Crystal, Symmetry, Functional, Remark, Energy of mixing from MgCN2 and BaCN2 in the R-3m structure [meV/atom]
MgBaC2N4, "P2/m, monoclinic", DFT-HSE06, doubtful: the cell and its end members may not have kept one structure, 109.6